Calculated properties

According to MS1, the magnesium cadmium zinc oxide Mg3CdZn3O7 [No. 160] has a computed band gap Eg of 0.90 eV. According to HSE06, the strontium iridium oxide SrIr2O6 [No. 162] (+1.5% uniaxial strain parallel to [0001]) has a computed band gap Eg of 0.00 eV. According to r2SCANh, the lanthanum lutetium potassium fluoride LaLuK2F8 [No. 123] has a computed band gap Eg of 8.09 eV. At the r²SCAN level, Ti2MoS2Se4 [No. 156] shows a computed band gap Eg of 0.00 eV. At the HSE06+D3 level, CaAu2GeS2Se2 [No. 5] ((100) plane strained biaxially by -1.2%) shows a computed band gap Eg of 1.96 eV. According to PBEsol, chalcopyrite CuGaS2 [No. 122] has a computed band gap Eg of 0.84 eV. In experiments on CuGaS2 (I-42d), the band gap is 2.43 eV (chalcopyrite, direct). According to LDA (VWN), intermetallic Ti3Co7 [No. 12] has a computed band gap Eg of 0.00 eV. At the rVV10 level, C4H8N2S2 [C2/c] shows a computed band gap Eg of 3.28 eV. According to HSE12s, Ba2TlSbO6 [No. 123] has a computed band gap Eg of 0.00 eV. According to HSE06, Al2TeO6 [No. 162] has a computed band gap Eg of 3.76 eV. At the HSE12s level, TbPtC2 [Amm2] (+1% uniaxial strain along [100]) shows a computed band gap Eg of 0.00 eV. At the PBEsol level, Rh5Al3 [Cmmm] (+2% biaxial strain in the (010) plane) shows a computed band gap Eg of 0.00 eV. At the HSE06 level, the indium sulfide In3S4 [No. 65] shows a computed band gap Eg of 0.00 eV. At the vdW-DF-C09 level, intermetallic Fe5Co2Ni5 [No. 12] shows a computed band gap Eg of 0.00 eV. At the MS1 level, CsFeF6 [R-3] shows a computed band gap Eg of 2.04 eV. At the r²SCAN level, intermetallic UMn2 [No. 74] shows a computed band gap Eg of 0.00 eV. Measurements on UMn2 (MgCu2 type, Fd-3m) find a band gap of 0 eV (metallic, no gap). At the PBEsol level, intermetallic CuNiAl12 [No. 148] (uniaxial strain ∥ [11-20]: -1.5%, transverse dimensions constant) shows a computed band gap Eg of 0.00 eV. According to TASK, the manganese copper selenide Mn3Cu3Se8 [No. 166] (up-up-down magnetic order) has a computed band gap Eg of 0.00 eV. According to HSE06, Ag2SnGeSi2P6 [No. 1] (P1 atomic arrangement with 43% mixed pairs) has a computed band gap Eg of 0.45 eV. According to LDA, the tin cadmium zinc selenide SnCdZnSe3 [No. 44] has a computed band gap Eg of 0.58 eV. According to HSE06+D3(BJ), C3H6N8O6 [No. 2] (at p = 1 GPa) has a computed band gap Eg of 3.17 eV. At the rev-vdW-DF2 level, P8S9 [No. 166] shows a computed band gap Eg of 0.16 eV. According to PBEsol, BaMgAu [P-62m] has a computed band gap Eg of 0.00 eV. At the AM05 level, Ag4InGaB2S8 [C2] shows a computed band gap Eg of 1.49 eV.